DFT results

PET-OMat-S (machine-learned potential) predicts that RhZn [Pm-3m] has an aggregate compressional wave velocity V_P of 5.041 km s⁻¹, a transverse wave speed c_T in a polycrystalline solid of 2.604 km s⁻¹ and a Debye temperature from elastic constants of 361.9 K.
PBE+D3(BJ) predicts that MoWTe4 [Pmn2_1] ((001) plane strained biaxially by -1%) has an atomic volume of 24 Å³ per atom.
rigid-ion Morse (force field) gives BST50 [Amm2] ((001) plane strained biaxially by +1.5%) (remark: doubtful) an energy difference ΔE with respect to the unstrained lattice of 3.694 meV per atom and an average in-plane stress (tensile positive) of 3.107 GPa.
vdW-DF gives MoTaP2Cl2 [P-6m2] an atomic volume of 20 Å³ per atom.